First-principles data

Co4Pd3Ni2 (space group C2/m) by DFT (LDA) -> net magnetic moment μ 1.02 Bohr magnetons per atom
Ag5Li3 (space group P4/mmm), +1% biaxial strain in the (110) plane by v2-sregTM -> DOS within ~0.2 eV of EF 0.343 states/eV per atom